Relaxed structures from a DFT study of an N dangling bond (backed by two Si) near the interface of nitrided SiO2 on Si0.75Ge0.25(110) strained to Si

They can include metastable forms and reference structures, such as a clean host or a free molecule. Learned potentials proposed many of the starting structures, and made any amorphous part.

A reaction's end (Ge24H5N8O68Si131, charge -1), relaxed in r2SCAN:
236
Lattice="10.8886 0 0 0 11.5491 0 -0.7137 -0.4219 31.6983" pbc="T T T"
Si 1.347 7.798 0.547
H 5.025 0.781 0.578
Si 2.53 5.667 0.7
Si 6.293 11.478 0.802
Si 7.713 1.774 0.9
Si 7.921 5.569 0.919
Si 6.699 7.577 0.932
Si 2.829 9.566 0.891
Si 7.879 9.61 1.03
Si 1.237 11.361 1.008
Si 2.323 1.903 1.096
Si 6.507 3.721 1.141
Si 1.067 3.889 1.138
Ge 10.761 7.634 2.626
Si 9.296 1.78 2.72
Si 3.796 5.744 2.758
Si 9.289 5.71 2.831
Si 3.829 1.734 2.929
Ge 5.309 7.567 2.881
Si 9.302 9.543 2.892
Si 3.989 9.552 2.913
Si 10.705 11.42 2.906
Ge 5.11 3.759 3.01
Si 10.566 3.77 2.969
Si 5.312 11.446 2.962
Si 7.948 1.804 4.705
Si 2.49 5.695 4.725
Si 1.125 7.59 4.726
Si 1.137 3.774 4.81
Si 6.628 3.757 4.847
Si 7.979 5.694 4.801
Ge 2.521 9.512 4.8
Ge 2.477 1.81 4.866
Si 6.606 7.571 4.873
Ge 7.988 9.51 4.881
Si 1.102 11.43 4.859
Si 6.599 11.449 4.888
Ge 9.29 1.804 6.703
Si 3.886 5.672 6.665
Si 9.33 5.71 6.726
Si 10.696 7.61 6.711
Ge 3.908 1.827 6.833
Si 5.285 3.775 6.768
Ge 10.707 3.775 6.783
Si 5.234 7.598 6.771
Si 3.896 9.523 6.776
Si 9.334 9.505 6.835
Si 5.281 11.422 6.822
Si 10.67 11.414 6.778
Ge 1.16 -0.105 8.726
Si 6.615 -0.114 8.75
Si 7.952 1.812 8.697
Si 1.165 3.727 8.744
Si 6.603 3.73 8.697
Ge 2.535 5.674 8.654
Ge 7.961 5.686 8.682
Si 1.152 7.618 8.659
Si 6.574 7.625 8.716
Si 2.546 9.5 8.703
Si 2.531 1.84 8.78
Si 7.97 9.518 8.752
Si 9.314 1.809 10.631
Si 3.895 5.706 10.612
Si -0.161 7.644 10.633
Si -0.211 -0.105 10.684
Ge 5.235 -0.116 10.714
Si 3.846 1.821 10.717
Si -0.179 3.7 10.66
Ge 5.243 3.749 10.654
Ge 9.374 5.679 10.666
Si 5.245 7.609 10.653
Si 3.854 9.487 10.661
Si 9.331 9.525 10.676
Ge 2.499 5.685 12.541
Si 1.179 -0.114 12.589
Si 7.955 1.805 12.558
Si 1.155 3.704 12.589
Si 6.608 3.705 12.602
Ge 7.949 5.677 12.648
Si 1.132 7.643 12.602
Si 6.563 7.613 12.596
Si 2.538 9.525 12.608
Si 6.594 -0.084 12.688
Si 2.535 1.797 12.67
Ge 7.978 9.523 12.66
Ge 9.298 1.811 14.523
Si 5.245 3.678 14.498
Si -0.226 3.757 14.477
Ge 3.94 5.665 14.504
Si 5.271 7.654 14.54
Si 3.91 9.566 14.537
Ge -0.16 -0.141 14.562
Si 3.876 1.774 14.634
Si 9.348 5.68 14.583
Si -0.206 7.606 14.55
Si 9.327 9.503 14.643
Si 5.302 -0.108 14.67
Si 1.117 3.735 16.361
Si 6.549 3.701 16.414
Si 2.51 5.605 16.385
Ge 1.284 7.627 16.424
Si 6.676 7.674 16.427
Si 2.437 1.825 16.529
Ge 7.921 5.652 16.519
Si 2.598 9.6 16.476
Si 1.121 -0.125 16.574
Ge 7.945 1.797 16.552
Si 6.6 -0.19 16.693
Si 8.088 9.526 16.653
Si 3.935 5.651 18.19
Si 5.237 7.574 18.221
Si 5.228 3.729 18.316
Si -0.142 3.786 18.307
Si 9.443 5.709 18.335
Si -0.005 7.517 18.386
Si -0.231 -0.063 18.548
Si 3.761 1.796 18.461
Si 9.361 1.882 18.465
Si 3.816 9.392 18.478
Si 5.093 -0.095 18.572
Si 9.49 9.396 18.621
O 0.989 3.983 19.512
O 6.354 4.018 19.526
H 8.509 1.944 19.686
O 3.208 5.864 19.654
O 6.009 7.446 19.67
O 2.748 8.924 19.664
O 0.75 0.223 19.84
O 9.068 5.94 19.953
N 0.659 7.105 19.994
O 8.643 9.057 20.003
O 5.652 0.419 20.094
N 3.181 1.43 20.127
Si 1.859 8.085 20.758
Si 1.685 1.052 20.859
Si 10.3 6.346 20.973
Si 4.641 1.304 21.061
Si 1.081 3.92 21.137
Si 6.025 4.057 21.123
Si 3.463 5.698 21.247
O 4.985 2.858 21.346
Si 5.942 7.15 21.254
O 0.912 2.348 21.491
N 5.209 5.566 21.535
Si 8.566 8.475 21.524
O 1.12 9.254 21.619
O 2.545 4.424 21.66
N -0.189 4.884 21.812
O 7.44 7.341 21.758
O 7.365 3.591 21.925
N 2.831 7.173 21.909
O 9.856 7.578 21.942
O 5.145 8.327 22.044
O 2.029 0.126 22.123
O 8.326 9.773 22.43
O 4.693 0.666 22.536
O 8.255 0.922 22.532
Si 1.73 10.233 22.747
Si 7.832 2.443 23.003
Si 3.828 8.14 22.972
O 3.106 9.553 23.268
Si 10.058 4.496 23.379
Si 8.07 11.053 23.36
O 9.216 3.097 23.569
Si 5.533 0.781 23.919
O 6.505 2.129 23.945
O 9.043 5.655 23.855
O 0.693 10.435 23.932
O 6.561 11.069 23.962
O 0.523 4.463 24.277
O 4.272 7.547 24.41
O 6.776 6.761 24.643
O 9.09 10.918 24.594
O 4.433 0.709 25.11
Si 8.191 6.139 25.148
Si -0.312 10.642 25.153
Si 5.378 6.946 25.436
O 0.787 6.816 25.62
Si 0.94 5.181 25.662
O 4.829 5.519 25.904
O 9.042 7.302 25.878
O 0.097 0.412 25.999
O 2.41 4.644 26.073
H 7.916 5.016 26.051
O -0.21 9.305 26.064
Si -0.372 7.723 26.373
O 4.999 10.123 26.449
Si 4.17 -0.061 26.52
O -0.234 4.737 26.687
O 5.677 7.743 26.812
Si 3.848 4.694 26.858
O 2.647 11.073 26.939
O 4.668 3.307 27.075
Si -0.401 0.8 27.494
O 9.014 0.121 27.601
Si 5.616 9.156 27.581
O 4.778 0.823 27.718
O -0.446 2.384 27.742
O 7.093 9.723 27.927
O -0.277 7.462 27.965
Si -0.173 3.937 28.08
Si 4.861 2.302 28.342
O 3.594 5.351 28.321
Si 1.945 10.746 28.387
O 0.672 0.177 28.544
O 1.471 9.217 28.618
Si 8.209 10.675 28.601
O 1.294 4.184 28.688
O 4.638 9.032 28.882
O 9.643 4.582 29.1
O 6.203 2.309 29.238
Si 0.685 7.905 29.19
O 3.628 2.698 29.288
Si 2.328 5.249 29.347
O 9.332 9.715 29.252
O 1.765 6.744 29.452
O 3.05 11.018 29.555
O 7.528 0.066 29.708
O 8.604 2.465 30.017
Si 7.284 1.573 30.241
Si 4.051 9.862 30.174
Si 9.141 3.908 30.485
H 2.632 0.984 30.737
N -0.107 8.044 30.727
Si 3.366 3.099 30.837
Si 9.663 9.361 30.795
N 2.644 4.677 30.929
O 5.341 10.415 30.927
O 8.085 4.886 31.219
O 3.107 9.059 31.24
N 2.417 1.791 31.316
O -0.508 3.578 31.44
O 4.798 3.269 31.539
H 5.053 7.147 31.464
O 8.284 8.985 31.51
O -0.55 10.685 31.462

A reaction's end (Ge24H5N8O68Si131, charge -1), relaxed in r2SCAN:
236
Lattice="10.8886 0 0 0 11.5491 0 -0.7137 -0.4219 31.6983" pbc="T T T"
H 10.647 2.521 0.501
Si 1.36 7.72 0.51
Si 2.362 5.497 0.67
Si 7.763 1.805 0.892
Si 0.762 3.644 0.873
Si 7.909 5.555 0.884
Si 6.644 7.527 0.931
Si 2.786 9.514 0.893
Si 6.557 11.366 0.935
Si 7.954 9.467 1.034
Si 1.25 11.34 0.996
Si 2.311 1.893 1.102
Si 6.489 3.72 1.136
Ge 10.785 7.595 2.6
Si 9.294 1.796 2.749
Si 3.715 5.689 2.703
Si 9.316 5.669 2.782
Si 3.792 1.741 2.926
Si 10.614 3.739 2.931
Ge 5.252 7.509 2.875
Si 3.944 9.495 2.898
Si 9.347 9.508 2.903
Si 5.224 11.422 2.885
Si 10.7 11.426 2.882
Ge 5.085 3.747 3.002
Si 7.933 1.79 4.699
Si 2.492 5.67 4.719
Si 1.121 7.56 4.714
Si 6.617 3.743 4.829
Si 1.129 3.766 4.795
Si 7.983 5.669 4.752
Si 6.59 7.534 4.845
Ge 2.498 9.496 4.799
Ge 7.958 9.486 4.844
Si 1.082 11.417 4.846
Si 6.578 11.441 4.8
Ge 2.461 1.793 4.874
Ge 9.273 1.785 6.697
Si 3.877 5.652 6.658
Si 9.318 5.688 6.695
Si 10.679 7.591 6.689
Ge 3.899 1.809 6.826
Si 5.276 3.759 6.754
Ge 10.697 3.754 6.765
Si 5.228 7.574 6.755
Si 3.885 9.498 6.763
Si 9.311 9.486 6.806
Si 5.264 11.4 6.763
Si 10.651 11.393 6.764
Ge 2.519 5.656 8.641
Si 1.134 7.601 8.642
Si 7.94 1.795 8.69
Si 1.149 3.707 8.731
Si 6.592 3.713 8.684
Ge 7.952 5.668 8.658
Si 6.563 7.606 8.702
Si 2.533 9.48 8.69
Si 7.959 9.499 8.732
Ge 1.146 11.424 8.711
Si 6.606 11.416 8.703
Si 2.518 1.821 8.771
Si 9.302 1.792 10.623
Si -0.189 3.684 10.65
Ge 5.23 3.735 10.642
Si 3.879 5.69 10.601
Ge 9.363 5.663 10.647
Si -0.173 7.628 10.619
Si 5.234 7.592 10.641
Si 3.842 9.47 10.647
Si -0.222 -0.121 10.673
Ge 5.224 -0.133 10.677
Si 3.834 1.805 10.705
Si 9.32 9.51 10.659
Si 7.944 1.793 12.548
Ge 2.488 5.672 12.535
Si 1.169 -0.127 12.58
Si 1.144 3.69 12.58
Si 6.595 3.693 12.592
Ge 7.939 5.664 12.632
Si 1.121 7.631 12.589
Si 6.551 7.599 12.587
Si 2.529 9.512 12.598
Ge 7.966 9.509 12.645
Si 6.582 -0.097 12.662
Si 2.526 1.783 12.661
Ge 9.285 1.802 14.515
Si -0.235 3.746 14.47
Si 5.236 3.669 14.492
Ge 3.929 5.655 14.5
Si -0.216 7.597 14.54
Si 5.261 7.644 14.536
Si 3.9 9.556 14.529
Ge -0.171 -0.151 14.554
Si 3.866 1.765 14.626
Si 9.338 5.67 14.569
Si 9.315 9.493 14.631
Si 5.292 -0.118 14.652
Si 1.107 3.729 16.356
Si 6.539 3.696 16.41
Si 2.501 5.598 16.385
Ge 1.276 7.622 16.414
Si 6.666 7.666 16.427
Si 2.428 1.818 16.523
Ge 7.934 1.79 16.546
Ge 7.915 5.646 16.507
Si 2.589 9.595 16.47
Si 1.109 -0.131 16.567
Si 8.078 9.519 16.644
Si 6.589 -0.197 16.681
Si 3.924 5.649 18.196
Si 5.227 7.57 18.226
Si 5.219 3.728 18.316
Si -0.152 3.783 18.302
Si 9.438 5.712 18.321
Si -0.006 7.518 18.38
Si -0.241 -0.067 18.543
Si 3.753 1.793 18.457
Si 9.351 1.878 18.459
Si 3.807 9.388 18.474
Si 5.083 -0.099 18.568
Si 9.48 9.392 18.615
O 0.981 3.979 19.506
O 6.342 4.016 19.529
H 8.498 1.941 19.68
O 3.203 5.864 19.664
O 5.977 7.455 19.687
O 2.75 8.915 19.67
O 0.742 0.22 19.835
O 9.051 5.957 19.933
N 0.656 7.104 19.99
O 8.627 9.052 19.995
O 5.64 0.414 20.092
N 3.173 1.43 20.123
Si 1.859 8.079 20.763
Si 1.675 1.052 20.852
Si 10.285 6.35 20.957
Si 4.63 1.299 21.061
Si 1.061 3.919 21.132
Si 6.014 4.05 21.126
O 4.972 2.853 21.348
Si 3.452 5.693 21.258
Si 5.926 7.146 21.269
O 0.898 2.345 21.485
N 5.199 5.558 21.546
Si 8.552 8.472 21.517
O 1.116 9.249 21.618
O 2.522 4.425 21.662
N -0.223 4.881 21.787
O 7.429 7.335 21.76
O 7.354 3.58 21.927
N 2.827 7.17 21.927
O 9.845 7.579 21.932
O 2.031 0.122 22.113
O 5.141 8.314 22.084
O 8.31 9.772 22.421
O 4.688 0.663 22.538
O 8.257 0.916 22.553
Si 1.724 10.234 22.742
Si 7.827 2.44 23.012
Si 3.82 8.136 23.007
O 3.091 9.551 23.282
Si 10.036 4.511 23.366
Si 8.061 11.041 23.368
O 9.207 3.105 23.573
Si 5.527 0.775 23.922
O 9.011 5.658 23.861
O 0.675 10.451 23.912
O 6.497 2.124 23.952
O 6.551 11.061 23.968
O 0.539 4.492 24.21
O 4.267 7.575 24.462
O 9.073 10.879 24.606
O 6.774 6.835 24.745
O 4.432 0.695 25.119
Si -0.316 10.64 25.146
Si 8.195 6.163 25.175
Si 5.359 6.989 25.52
Si 0.959 5.19 25.603
O 0.835 6.829 25.584
O 9.087 7.315 25.872
O 0.075 0.424 25.978
O 2.41 4.62 26.04
O 4.823 5.544 25.95
H 7.916 5.042 26.078
O -0.168 9.312 26.065
Si -0.322 7.724 26.356
Si 4.156 -0.049 26.538
O 4.947 10.112 26.516
O -0.258 4.753 26.576
Si 3.832 4.679 26.858
O 5.596 7.762 26.935
O 2.621 11.122 26.947
O 4.668 3.299 27.068
Si -0.423 0.838 27.465
O 8.991 0.167 27.598
O 4.795 0.822 27.729
O -0.467 2.421 27.682
Si 5.623 9.206 27.663
O -0.212 7.44 27.942
O 7.128 9.751 27.891
Si -0.274 3.995 27.989
Si 4.875 2.306 28.343
O 3.537 5.294 28.324
Si 1.903 10.779 28.381
O 0.629 0.205 28.529
O 1.474 9.239 28.618
Si 8.225 10.7 28.597
O 1.148 4.281 28.681
O 9.405 4.619 28.859
O 4.798 9.225 29.083
O 6.233 2.323 29.22
Si 0.719 7.902 29.184
O 9.345 9.729 29.236
O 3.63 2.67 29.288
Si 2.273 5.236 29.357
O 1.824 6.774 29.475
O 2.981 11.075 29.564
O 7.523 0.066 29.723
O 8.638 2.509 30.048
Si 7.318 1.599 30.232
Si 9.049 4.051 30.339
Si 4.003 10.017 30.28
N -0.105 8.018 30.701
H 2.744 0.946 30.791
Si 3.396 3.091 30.84
Si 9.678 9.335 30.772
N 2.592 4.619 30.914
O 7.903 4.919 31.085
O -0.491 4.113 31.208
O 4.999 10.893 31.196
O 3.116 9.084 31.267
N 2.599 1.727 31.422
H 5.041 7.155 31.433
O 4.848 3.346 31.487
O 8.28 8.932 31.456
O -0.559 10.65 31.465

A reaction's end (Ge24H5N8O68Si131, charge -1), relaxed in r2SCAN:
236
Lattice="10.8886 0 0 0 11.5491 0 -0.7137 -0.4219 31.6983" pbc="T T T"
N 3.839 2.251 0.145
Si 1.371 7.777 0.522
Si 2.527 5.631 0.685
Si 7.733 1.81 0.861
Si 8.002 5.572 0.947
Si 6.716 7.537 0.93
Si 2.817 9.561 0.88
Si 1.307 11.415 0.942
Si 6.525 11.381 0.916
Si 2.487 1.931 1.039
Si 7.973 9.511 1.039
Si 1.093 3.834 1.1
Si 6.537 3.778 1.092
Ge 10.822 7.637 2.621
Si 9.315 1.801 2.702
Si 3.789 5.732 2.74
Si 9.372 5.716 2.835
Ge 5.099 3.742 2.947
Ge 5.31 7.556 2.87
Si 3.964 9.517 2.895
Si 9.383 9.555 2.897
Si 5.208 11.461 2.875
Si 10.76 11.463 2.851
Si 3.76 1.764 2.988
Si 10.624 3.755 2.957
Si 7.952 1.827 4.67
Si 2.507 5.686 4.721
Si 1.151 7.587 4.729
Si 1.158 3.761 4.82
Si 6.623 3.774 4.793
Si 8.002 5.695 4.772
Si 6.625 7.572 4.849
Ge 2.527 9.518 4.803
Ge 7.987 9.529 4.837
Si 1.1 11.433 4.847
Si 6.59 11.477 4.776
Ge 2.486 1.795 4.949
Ge 9.287 1.803 6.68
Si 5.302 3.778 6.741
Si 3.899 5.67 6.656
Si 9.33 5.71 6.713
Si 10.691 7.614 6.692
Ge 10.705 3.775 6.773
Si 5.249 7.597 6.751
Si 3.911 9.524 6.763
Si 9.322 9.51 6.81
Si 5.294 11.424 6.76
Si 10.665 11.411 6.76
Ge 3.93 1.829 6.875
Ge 2.535 5.674 8.638
Si 1.15 7.62 8.642
Ge 1.16 -0.107 8.709
Si 7.955 1.81 8.678
Si 1.165 3.724 8.735
Si 6.608 3.729 8.678
Ge 7.965 5.685 8.671
Si 6.574 7.621 8.706
Si 2.55 9.5 8.686
Si 7.972 9.512 8.736
Si 6.623 11.43 8.704
Si 2.533 1.838 8.796
Si 9.314 1.803 10.616
Ge 5.241 3.745 10.637
Si 3.889 5.701 10.6
Si -0.159 7.64 10.619
Si 5.241 7.604 10.642
Si 3.852 9.483 10.647
Si -0.211 -0.111 10.67
Ge 5.234 -0.121 10.676
Si 3.845 1.816 10.724
Si -0.179 3.696 10.651
Ge 9.375 5.676 10.656
Si 9.332 9.519 10.66
Si 7.951 1.799 12.541
Ge 2.495 5.677 12.533
Si 1.175 -0.121 12.58
Si 1.151 3.696 12.583
Si 6.603 3.699 12.588
Ge 7.945 5.671 12.636
Si 1.13 7.637 12.591
Si 6.557 7.605 12.588
Si 2.536 9.52 12.597
Ge 7.973 9.515 12.643
Si 6.59 -0.091 12.661
Si 2.532 1.789 12.672
Ge 9.289 1.803 14.51
Si -0.233 3.748 14.47
Si 5.24 3.669 14.488
Ge 3.934 5.656 14.498
Si -0.212 7.598 14.539
Si 5.265 7.645 14.537
Si 3.904 9.558 14.527
Ge -0.169 -0.15 14.551
Si 3.87 1.766 14.632
Si 9.342 5.672 14.572
Si 9.319 9.493 14.628
Si 5.296 -0.116 14.65
Si 1.108 3.726 16.358
Si 6.539 3.691 16.408
Si 2.503 5.594 16.38
Ge 1.277 7.617 16.414
Si 6.667 7.661 16.429
Si 2.425 1.814 16.523
Ge 7.934 1.786 16.54
Ge 7.914 5.641 16.508
Si 2.586 9.593 16.463
Si 1.107 -0.134 16.566
Si 8.078 9.515 16.638
Si 6.589 -0.2 16.68
Si 3.922 5.638 18.193
Si 5.222 7.562 18.224
Si 5.215 3.717 18.312
Si -0.156 3.773 18.304
Si 9.434 5.698 18.323
Si -0.009 7.502 18.377
Si -0.248 -0.077 18.542
Si 3.743 1.784 18.457
Si 9.346 1.869 18.454
Si 3.804 9.38 18.463
Si 5.077 -0.106 18.564
Si 9.478 9.377 18.604
O 0.962 3.973 19.519
O 6.337 4.008 19.526
H 8.491 1.933 19.672
O 3.194 5.84 19.658
O 5.954 7.454 19.694
O 2.747 8.895 19.651
O 0.726 0.213 19.837
O 9.054 5.932 19.937
N 0.65 7.085 19.987
O 8.614 9.022 19.971
O 5.629 0.405 20.09
N 3.156 1.416 20.12
Si 1.855 8.064 20.749
Si 1.66 1.041 20.857
Si 10.281 6.337 20.964
Si 4.615 1.289 21.055
Si 1.047 3.909 21.146
Si 6.003 4.039 21.122
O 4.957 2.845 21.335
Si 3.442 5.677 21.254
Si 5.913 7.132 21.274
O 0.886 2.334 21.492
N 5.188 5.544 21.543
Si 8.536 8.456 21.498
O 1.112 9.24 21.59
O 2.512 4.413 21.668
O 7.423 7.312 21.747
N -0.226 4.876 21.814
O 7.338 3.565 21.925
N 2.819 7.158 21.914
O 9.835 7.576 21.924
O 2.006 0.112 22.119
O 5.136 8.294 22.103
O 8.273 9.767 22.377
O 4.659 0.656 22.531
O 8.239 0.905 22.548
Si 1.706 10.213 22.73
Si 7.805 2.425 23.013
Si 3.801 8.118 23.007
O 3.075 9.536 23.271
Si 8.028 11.021 23.344
Si 10.008 4.504 23.385
O 9.18 3.096 23.58
Si 5.499 0.759 23.915
O 6.473 2.106 23.947
O 8.973 5.655 23.851
O 0.638 10.392 23.889
O 6.519 11.043 23.942
O 0.476 4.481 24.277
O 4.22 7.545 24.464
O 9.034 10.825 24.579
O 6.737 6.833 24.724
O 4.402 0.674 25.107
Si -0.352 10.612 25.117
Si 8.155 6.166 25.161
Si 5.325 6.966 25.511
O 0.777 6.82 25.62
Si 0.923 5.185 25.66
O 0.026 0.426 25.904
O 4.83 5.505 25.935
O 9.039 7.321 25.858
O 2.397 4.648 26.05
H 7.89 5.045 26.069
O -0.206 9.311 26.075
Si -0.38 7.725 26.373
Si 4.123 -0.091 26.517
O 5.011 10.13 26.499
O -0.232 4.732 26.698
Si 3.822 4.676 26.862
O 5.547 7.741 26.924
O 2.605 10.983 26.881
O 4.599 3.269 27.077
Si -0.449 0.776 27.414
O 8.953 0.13 27.556
O 4.647 0.805 27.736
O -0.458 2.352 27.704
Si 5.621 9.185 27.652
O 7.147 9.663 27.891
O -0.311 7.441 27.961
Si -0.17 3.898 28.071
O 3.571 5.328 28.323
Si 1.896 10.673 28.332
O 0.583 0.045 28.417
Si 4.788 2.278 28.359
O 1.508 9.122 28.589
Si 8.218 10.655 28.573
O 1.297 4.1 28.688
O 9.645 4.547 29.089
O 4.785 9.23 29.058
O 6.188 2.237 29.168
Si 0.682 7.842 29.175
O 9.365 9.726 29.226
O 3.625 2.711 29.367
Si 2.325 5.162 29.365
O 1.706 6.643 29.457
O 2.931 11.038 29.524
O 7.499 0.007 29.7
O 8.571 2.45 30.001
Si 7.257 1.538 30.191
H 1.109 1.727 30.18
H 0.385 1.67 30.329
Si 3.986 10.04 30.25
Si 9.113 3.896 30.471
N -0.098 8.031 30.713
Si 9.703 9.368 30.765
N 2.658 4.632 30.949
Si 3.568 3.116 30.954
O 8.069 4.898 31.191
O 5.027 10.869 31.158
O 3.139 9.082 31.261
O 5.074 3.626 31.356
H 5.115 7.14 31.431
O -0.517 10.692 31.43
O -0.575 3.586 31.472
O 8.309 8.996 31.469

A reaction's end (Ge24H5N8O68Si131, charge -1), relaxed in HSE06:
236
Lattice="10.8886 0 0 0 11.5491 0 -0.7137 -0.4219 31.6983" pbc="T T T"
O 10.63 10.832 0.156
Si 1.362 7.794 0.551
Si 1.28 11.399 0.644
Si 2.498 5.654 0.708
Si 7.758 1.746 0.886
Si 2.812 9.596 0.855
Si 6.563 11.302 0.937
Si 7.982 5.491 0.977
Si 6.651 7.43 0.974
Si 7.929 9.372 1.013
Si 2.385 1.885 1.135
Si 1.09 3.838 1.132
Si 6.531 3.684 1.175
Ge 10.798 7.625 2.629
Si 9.338 1.744 2.726
Si 3.762 5.703 2.767
Si 10.803 11.422 2.783
Si 9.344 5.697 2.862
Ge 5.267 7.524 2.911
Si 3.938 9.502 2.885
Si 9.375 9.559 2.857
Si 5.231 11.417 2.887
Si 3.815 1.751 2.97
Ge 5.117 3.745 3.034
Si 10.592 3.74 2.966
Si 7.956 1.802 4.672
Si 2.483 5.665 4.739
Si 1.14 7.574 4.731
Si 1.145 3.741 4.812
Si 7.992 5.686 4.802
Ge 2.509 9.516 4.801
Ge 7.986 9.495 4.806
Si 1.058 11.413 4.821
Si 6.598 11.449 4.79
Ge 2.466 1.766 4.902
Si 6.646 3.753 4.853
Si 6.606 7.553 4.872
Ge 9.281 1.776 6.685
Si 3.889 5.654 6.662
Si 9.335 5.698 6.723
Si 10.689 7.602 6.696
Ge 3.916 1.808 6.841
Ge 10.697 3.75 6.772
Si 5.289 3.762 6.763
Si 5.232 7.582 6.766
Si 3.899 9.51 6.76
Si 9.316 9.494 6.791
Si 5.288 11.404 6.759
Si 10.667 11.39 6.759
Ge 2.524 5.66 8.64
Si 1.146 7.612 8.642
Si 7.947 1.794 8.679
Si 1.16 3.706 8.733
Si 6.603 3.714 8.69
Ge 7.959 5.672 8.673
Si 6.569 7.611 8.708
Si 2.547 9.487 8.687
Si 7.969 9.5 8.72
Ge 1.152 11.425 8.712
Si 6.617 11.415 8.701
Si 2.526 1.82 8.777
Si 9.308 1.791 10.611
Si -0.183 3.681 10.647
Ge 5.234 3.734 10.643
Si 3.885 5.693 10.597
Si -0.163 7.635 10.615
Si 5.238 7.594 10.641
Si 3.847 9.47 10.644
Si 9.326 9.51 10.648
Si -0.217 -0.121 10.671
Ge 5.228 -0.133 10.672
Si 3.837 1.804 10.709
Ge 9.375 5.666 10.655
Si 7.948 1.792 12.533
Ge 2.488 5.673 12.527
Si 1.173 -0.129 12.574
Si 1.149 3.687 12.576
Si 6.601 3.69 12.588
Ge 7.943 5.663 12.634
Si 1.123 7.635 12.586
Si 6.554 7.598 12.583
Si 2.531 9.513 12.59
Ge 7.969 9.509 12.633
Si 6.586 -0.096 12.655
Si 2.528 1.781 12.659
Ge -0.169 -0.154 14.545
Ge 9.288 1.8 14.499
Si -0.232 3.745 14.464
Si 5.237 3.664 14.483
Ge 3.933 5.653 14.488
Si -0.217 7.596 14.532
Si 5.262 7.645 14.526
Si 3.902 9.556 14.516
Si 5.294 -0.12 14.641
Si 3.869 1.761 14.617
Si 9.342 5.668 14.569
Si 9.315 9.49 14.619
Si 1.111 3.724 16.35
Si 6.535 3.691 16.401
Si 2.501 5.593 16.369
Ge 1.277 7.619 16.403
Si 6.667 7.666 16.412
Si 2.429 1.814 16.507
Ge 7.929 1.785 16.524
Ge 7.912 5.644 16.501
Si 2.588 9.595 16.451
Si 1.113 -0.133 16.556
Si 8.076 9.518 16.627
Si 6.584 -0.202 16.668
Si 3.922 5.641 18.178
Si 5.22 7.564 18.202
Si 5.21 3.716 18.301
Si -0.157 3.779 18.291
Si 9.441 5.707 18.313
Si 3.744 1.783 18.443
Si 9.348 1.873 18.432
Si -0.007 7.513 18.372
Si 3.802 9.383 18.45
Si -0.243 -0.065 18.525
Si 5.073 -0.105 18.551
Si 9.482 9.39 18.59
O 0.942 3.984 19.518
O 6.329 4.004 19.513
O 3.198 5.854 19.641
O 2.742 8.908 19.637
H 8.5 1.93 19.654
O 5.962 7.451 19.663
O 0.718 0.241 19.825
O 9.072 5.928 19.928
N 0.653 7.101 19.979
O 8.626 9.049 19.962
O 5.623 0.407 20.073
N 3.158 1.416 20.102
Si 1.859 8.079 20.738
Si 1.661 1.056 20.843
Si 4.615 1.293 21.038
Si 10.289 6.348 20.955
Si 1.051 3.926 21.14
Si 5.996 4.042 21.106
Si 3.448 5.695 21.234
Si 5.92 7.141 21.241
O 4.948 2.85 21.316
O 0.904 2.353 21.486
N 5.192 5.555 21.519
Si 8.544 8.475 21.482
O 1.119 9.248 21.59
O 2.514 4.438 21.653
O 7.424 7.339 21.721
N -0.213 4.896 21.822
O 7.324 3.568 21.915
N 2.831 7.175 21.896
O 9.834 7.586 21.908
O 2.001 0.125 22.103
O 5.142 8.308 22.057
O 8.302 9.782 22.372
O 4.678 0.666 22.517
O 8.248 0.924 22.53
Si 1.717 10.228 22.72
Si 7.806 2.437 23
Si 3.819 8.143 22.973
O 3.095 9.558 23.236
Si 8.055 11.042 23.328
Si 10.012 4.519 23.385
O 9.176 3.116 23.564
Si 5.518 0.758 23.899
O 6.485 2.107 23.941
O 8.98 5.667 23.858
O 0.677 10.41 23.902
O 6.548 11.052 23.924
O 0.465 4.49 24.299
O 4.255 7.603 24.434
O 9.072 10.874 24.557
O 6.747 6.832 24.725
O 4.427 0.652 25.093
Si -0.329 10.626 25.118
Si 8.159 6.165 25.168
Si 5.335 7.007 25.493
O 0.777 6.822 25.648
Si 0.912 5.189 25.681
O 0.061 0.415 25.939
O 4.778 5.574 25.919
O 9.04 7.309 25.88
O 2.382 4.646 26.077
H 7.889 5.036 26.066
O -0.214 9.309 26.053
Si -0.383 7.734 26.384
Si 4.157 -0.071 26.525
O 5.088 10.186 26.572
O -0.243 4.747 26.724
Si 3.814 4.732 26.869
O 5.575 7.775 26.902
O 2.652 10.967 26.893
O 4.663 3.367 27.09
Si -0.39 0.792 27.448
O 9.033 0.115 27.617
O 4.647 0.896 27.698
O -0.435 2.37 27.712
Si 5.693 9.188 27.675
O 7.23 9.632 27.896
O -0.315 7.49 27.977
Si -0.173 3.912 28.093
Si 4.827 2.346 28.341
O 3.549 5.38 28.329
Si 1.946 10.697 28.354
O 0.699 0.158 28.456
O 1.48 9.178 28.637
Si 8.254 10.653 28.609
O 1.286 4.147 28.713
O 9.638 4.519 29.127
O 4.883 9.187 29.097
O 6.183 2.277 29.211
Si 0.653 7.891 29.21
O 3.639 2.767 29.326
O 9.382 9.76 29.329
Si 2.305 5.226 29.371
O 1.702 6.704 29.472
O 3.058 11.016 29.491
O 7.44 0.008 29.662
O 8.578 2.401 30.006
Si 7.248 1.523 30.206
Si 4.047 9.981 30.265
Si 9.15 3.821 30.503
N -0.143 7.996 30.743
H 2.685 1.031 30.777
Si 9.536 9.217 30.845
H 0.948 -0.303 30.898
Si 3.454 3.142 30.89
N 2.642 4.675 30.956
O 5.01 10.87 31.203
O 8.12 4.8 31.269
O 8.092 8.684 31.329
O 3.169 9.041 31.252
O -0.498 3.442 31.434
N 2.691 1.766 31.476
O 4.904 3.421 31.523
H 5.054 7.033 31.473
